Calculated properties

Ti4MoBi (C2/m) | PBEsol (remark: without LO-TO splitting) | highest Γ-point phonon frequency 306 cm-1
CoNi5 (Cmmm) | SevenNet-0 (machine-learned potential) (remark: without LO-TO splitting) | highest Γ-point phonon frequency 302 cm-1
InSeO3F (P-1) | PBEsol (remark: without LO-TO splitting) | highest Γ-point phonon frequency 820 cm-1
Ba5Mg4Ga (P4/mmm) | PET-OMAD-S (machine-learned potential) (remark: without LO-TO splitting) | highest Γ-point phonon frequency 154 cm-1
ordered Sr0.8Ca0.2Te (I4/mmm) | PBEsol (remark: without LO-TO splitting) | highest Γ-point phonon frequency 173 cm-1
NaLiNb2Se4 (P-3m1) | PET-MAD-S 1.6 (machine-learned potential) (remark: without LO-TO splitting) | highest Γ-point phonon frequency 309 cm-1
Pb7Se6Te (C2/m) | PBEsol (remark: without LO-TO splitting) | highest Γ-point phonon frequency 134 cm-1
Ir2Rh3 (P21/m) | PET-OMAD-S (machine-learned potential) (remark: without LO-TO splitting) | highest Γ-point phonon frequency 225 cm-1
W3GaAl3Ge2 (C2) | PET-OMat-S (machine-learned potential) (remark: without LO-TO splitting) | highest Γ-point phonon frequency 363 cm-1
HfPd2Cu (Pmmn) | PET-OMAD-S (machine-learned potential) (remark: without LO-TO splitting) | highest Γ-point phonon frequency 204 cm-1
LaAu4 (I4/mmm) | PBEsol (remark: without LO-TO splitting) | highest Γ-point phonon frequency 175 cm-1
Ir4InSe8 (F-43m) | PBEsol (remark: without LO-TO splitting) | highest Γ-point phonon frequency 244 cm-1
Mn4FeNi5 (C2/m) | MEAM (force field) (remark: without LO-TO splitting) | highest Γ-point phonon frequency 316 cm-1
VW2GeSi5 (Fmm2) | PBEsol (remark: without LO-TO splitting) | highest Γ-point phonon frequency 426 cm-1
In6P5As (C2) | SevenNet-l3i5 (machine-learned potential) (remark: without LO-TO splitting) | highest Γ-point phonon frequency 326 cm-1
BaCo2Si2 (I4/mmm) | MACE-MPA-0 (machine-learned potential) (remark: without LO-TO splitting) | highest Γ-point phonon frequency 342 cm-1
SrPtCuAl5 (Imm2) | SevenNet-0 (machine-learned potential) (remark: without LO-TO splitting) | highest Γ-point phonon frequency 405 cm-1
NbMnAs (P-62m) | PBEsol (remark: not the ground state; without LO-TO splitting) | highest Γ-point phonon frequency 299 cm-1
NbMo6 (R-3m) | MACE-MPA-0 (machine-learned potential) (remark: without LO-TO splitting) | highest Γ-point phonon frequency 245 cm-1
ordered Cd0.8Hg0.2Se0.2Te0.8 (Cm) | PET-MAD-S 1.6 (machine-learned potential) (remark: without LO-TO splitting) | highest Γ-point phonon frequency 177 cm-1
Li2HgHF6 (C2/m) | PET-MAD-S 1.6 (machine-learned potential) (remark: without LO-TO splitting) | highest Γ-point phonon frequency 1461 cm-1
Ba4Mg5Y (P4/mmm) | PET-OMat-S (machine-learned potential) (remark: without LO-TO splitting) | highest Γ-point phonon frequency 172 cm-1
Ir2Ni8Zn (C2/m) | PBEsol (remark: without LO-TO splitting) | highest Γ-point phonon frequency 273 cm-1
HfPtCuIn (F-43m) | PBEsol (remark: without LO-TO splitting) | highest Γ-point phonon frequency 155 cm-1
Sc3Zn7Ga2 (C2/m) | PBEsol (remark: without LO-TO splitting) | highest Γ-point phonon frequency 268 cm-1
HgSnS (P21/m) | PBEsol (remark: without LO-TO splitting) | highest Γ-point phonon frequency 238 cm-1
ordered CdS0.8Se0.2 (I-4) | Stillinger-Weber (force field) (remark: without LO-TO splitting) | highest Γ-point phonon frequency 376 cm-1
BaIr2PdGa4 (R-3m) | SevenNet-l3i5 (machine-learned potential) (remark: without LO-TO splitting) | highest Γ-point phonon frequency 202 cm-1
Co5Ge3 (P63/mcm) | PET-OMat-S (machine-learned potential) (remark: without LO-TO splitting) | highest Γ-point phonon frequency 344 cm-1
SrCrMn2F8 (Cmmm) | PBEsol (remark: not the ground state; without LO-TO splitting) | highest Γ-point phonon frequency 451 cm-1
ordered Cs0.2Rb0.8Br (Immm) | PBEsol (remark: without LO-TO splitting) | highest Γ-point phonon frequency 104 cm-1
KIrF6 (R-3m) | SevenNet-0 (machine-learned potential) (remark: without LO-TO splitting) | highest Γ-point phonon frequency 608 cm-1